## TmZnGa (P63/mmc, hexagonal)
DFT-r2SCAN results
average volume of thulium atoms by Bader partitioning: 16.4 Å³
average volume of zinc atoms by Bader partitioning: 18.5 Å³
average volume of gallium atoms by Bader partitioning: 22.6 Å³

## Hf8C3N4 (C2/m, monoclinic)
DFT-r2SCAN results
average volume of hafnium atoms by Bader partitioning: 12.6 Å³
average volume of carbon atoms by Bader partitioning: 13.9 Å³
average volume of nitrogen atoms by Bader partitioning: 12.2 Å³

## Ca3IrCu2 (Pnma, orthorhombic)
DFT-r2SCAN results
average volume of calcium atoms by Bader partitioning: 16.0 Å³
average volume of iridium atoms by Bader partitioning: 32.3 Å³
average volume of copper atoms by Bader partitioning: 31.5 Å³

## CdH2Se2O8 (P21/c)
DFT-r2SCAN results
average volume of cadmium atoms by Bader partitioning: 14.3 Å³
average volume of hydrogen atoms by Bader partitioning: 1.6 Å³
average volume of selenium atoms by Bader partitioning: 8.3 Å³
average volume of oxygen atoms by Bader partitioning: 17.0 Å³

## Na5AmTaP4 (Cc, monoclinic)
DFT-r2SCAN results
average volume of sodium atoms by Bader partitioning: 10.6 Å³
average volume of americium atoms by Bader partitioning: 24.6 Å³
average volume of tantalum atoms by Bader partitioning: 16.2 Å³
average volume of phosphorus atoms by Bader partitioning: 42.9 Å³

## SrSn4Te6 (P1, triclinic)
r²SCAN+rVV10 results
average volume of strontium atoms by Bader partitioning: 20.4 Å³
average volume of tin atoms by Bader partitioning: 27.5 Å³
average volume of tellurium atoms by Bader partitioning: 42.0 Å³

## Sr8PdAu2 (C2/m, monoclinic)
DFT-r2SCAN results
average volume of strontium atoms by Bader partitioning: 34.2 Å³
average volume of palladium atoms by Bader partitioning: 62.3 Å³
average volume of gold atoms by Bader partitioning: 64.3 Å³

## Ba4NiTa10O30 (C2)
r²SCAN+U results
average volume of barium atoms by Bader partitioning: 22.7 Å³
average volume of nickel atoms by Bader partitioning: 10.0 Å³
average volume of tantalum atoms by Bader partitioning: 9.0 Å³
average volume of oxygen atoms by Bader partitioning: 13.7 Å³